According to SevenNet-0 (machine-learned potential), cubic GaN2Ti7 in #225 has a longitudinal wave speed cL in a polycrystal of 6.234 km s⁻¹, a speed of sound (shear waves, polycrystal) of 3.263 km s⁻¹ and a θD from the mean sound velocity of 447.8 K.